DFT results

1. Cs2Pt2NiSe4 (Fmmm), neutral Ni vacancy, 36-atom cell, from the pure elements: PBEsol formation enthalpy 1.5 eV